Computed values

When a surface Al atom (bonded to 3 N, and to F of the adsorbate; 4.4 Å below the adsorbate-free surface's top heavy atom) beside reacted CF2 (split into C (on Al and N) and 2 × F (on Al)) on F-covered AlN(0001) (3 F per 4 topmost Al) (coverage 1.00 per nm²) is calculated with PBEsol ΔSCF on r2SCAN+rVV10 geometries (remark: its lab check passed, but had no case like this; the slab has an unscreened polarization field; the slab's own field lowers the top's lines by roughly 0.55 eV against the substrate's; other products may be lower), the core-level Al 2p3/2 binding-energy shift (relative to the substrate's own line) is 0.66 eV.
When a surface Al atom (bonded to 3 O, and to O of the adsorbate; 0.2 Å above the adsorbate-free surface's top heavy atom; one of 3 alike) beside intact adsorbed dicobalt hexacarbonyl tert-butylacetylene on bare α-Al2O3(0001) (coverage 0.73 per nm²) is calculated with HSE06 ΔSCF on r2SCAN+rVV10 geometries (remark: its lab check passed, but had no case like this; a bond of the surface opens), the core-level Al 2p3/2 binding-energy shift (relative to the substrate's own line) is 0.26 eV.